Calculated properties

With r²SCAN, we obtain for tetragonal LaTi2Ga4 (space group I4/mmm) an abs(C_Q) for Ti of 7.28 MHz, a position of the highest-frequency peak in the titanium NQR spectrum of 1.56 MHz, an electric field gradient V_zz at Ga of -6.07 ×10²¹ V/m², a quadrupole asymmetry parameter for gallium of 0.28, an abs(C_Q) for Ga of 25.1 MHz and a position of the highest-frequency peak in the gallium NQR spectrum of 12.7 MHz. With r²SCAN, we obtain for monoclinic Zr2TiNi4As4 (space group Pm) a second-order elastic constant C46 of -3.5 GPa. Calculations on Li3SrP2 (space group C2/m) with r²SCAN yield an effective mass of electrons along the crystallographic c axis of 0.30 m0, an electron effective mass along [010] of 0.71 m0 and an electron effective mass m* parallel to the reciprocal axis a* of 32 m0. Calculations on orthorhombic Ba2NiZrS5 (space group Cmc21) with r²SCAN yield an avg. spin mag. moment per Ni (own + induced) of 1.84 Bohr magnetons. Calculations on triclinic Na2TiV2Se6 (space group P-1) with r²SCAN yield an electric field gradient V_zz at Ti of 2.82 ×10²¹ V/m², a quadrupole asymmetry parameter for titanium of 0.38, an abs(C_Q) for Ti of 16.8 MHz and a position of the highest-frequency peak in the titanium NQR spectrum of 3.55 MHz. With r²SCAN, we obtain for Zr5CuPb3 (space group P63/mcm) an ε″ (interband, 0.5 eV) of 72, an ε″ (interband, 0.75 eV) of 26, an ε″ (interband, 1 eV) of 20, an ε″ (interband, 1.25 eV) of 22, an ε″ (interband, 1.5 eV) of 20 and an ε″ (interband, 2 eV) of 17. Calculations on hexagonal Ho6FeSb2 (space group P-62m) with r²SCAN+rVV10 yield an electric field gradient V_zz at Fe of -0.75 ×10²¹ V/m², a quadrupole asymmetry parameter for iron of 0.00, an electric field gradient V_zz at Sb of -2.10 ×10²¹ V/m², a quadrupole asymmetry parameter for antimony of 0.00, an abs(C_Q) for Sb of 27.6 MHz and a position of the highest-frequency peak in the antimony NQR spectrum of 8.27 MHz. With r²SCAN, we obtain for tetragonal ScIr2Ga (space group P4/mmm) a free-carrier plasma frequency of 3.59 eV, a Fermi-surface rms average of v_F of 4.41 ×10⁵ m/s, an interconnect figure of merit ρλ of 22.4 ×10⁻¹⁶ Ω m², a min. plasma freq. of 1.03 eV, a largest principal plasma frequency of 4.34 eV and a ρλ product along the best axis of 15.5 ×10⁻¹⁶ Ω m². With r²SCAN, we obtain for tetragonal BaMnRuAs2 (space group I-4m2) a rigidity modulus of 38.5 GPa, a Young's modulus E of 97.9 GPa, a Poisson's ratio of 0.27, a ρ_calc of 6.85 g/cc, a K of 71.3 GPa and a Ranganathan–Ostoja-Starzewski anisotropy index of 0.24. Calculations on monoclinic La2ONBr (space group C2/m) with r²SCAN yield a first-neighbor distance r(La–N) of 2.19 Å, a first-neighbor distance r(La–O) of 2.35 Å and a first-neighbor distance r(La–Br) of 3.38 Å. With r²SCAN, we obtain for tetragonal V5Mn4Ru (space group P4/mmm) an unscreened free-carrier plasma energy ħω_p of 3.94 eV, a minimum principal-axis bare plasma energy ħω_p,min of 3.60 eV, a lowest plasmon energy of 12.42 eV, a fraction of incident sunlight absorbed by an opaque specimen of 43 %, a VLT (10 nm film) of 22 % and a width of the photon-energy range with hyperbolic dispersion of 0.00 eV. Calculations on orthorhombic WRu3 (space group Pmm2) with r²SCAN yield a CIELAB lightness L* of 84, an a* (CIELAB colour) of -1, a CIE b* of 0.00 and a chroma in the CIE L*a*b* colour space of 1. With r²SCAN, we obtain for monoclinic KPt2Pb2 (space group C2/m) a CIELAB lightness L* of 77, an a* (CIELAB colour) of 1, a CIE b* of 6 and a chroma in the CIE L*a*b* colour space of 6. Calculations on rhombohedral Ba2PbB6O12 (space group R-3c) with r²SCAN shifted to the HSE06 gap+SOC yield a threshold energy for direct absorption of 1 per micrometer of 5.18 eV, a calculated absorption threshold measured from the band-gap energy of 0.16 eV, a threshold energy for direct absorption of 10 per micrometer of 5.18 eV, a 589 nm absorption coefficient due to k-conserving transitions of 0.00 per μm and an ideal solar cell efficiency η (thickness L = 0.5 μm, direct absorption) of 0.0 %. With r²SCAN, we obtain for Lu6SeO12 (space group R-3) an in-plane electron effective mass m*_ab of 0.86 m0 and an effective mass of electrons along the crystallographic c axis of 1.1 m0. With r²SCAN shifted to the HSE06 gap, we obtain for orthorhombic Sm3TaO7 (space group C2221) a static index of refraction (electronic only) of 2.01, an ε_∞ of 4.04, a 589 nm refractive index of 2.05, a birefringence in the long-wavelength limit of 0.047, a birefringence (λ = 589 nm) of 0.052 and an Abbe number V_d of 39.